DFT results

Crystal & Space group & Functional & Highest zone-center phonon frequency of the computed cell [cm^-1] \\
\hline
ferroelectric LiNbO3 & R3c & PET-OMat-S+D3(BJ) (machine-learned potential) & 863.2 \\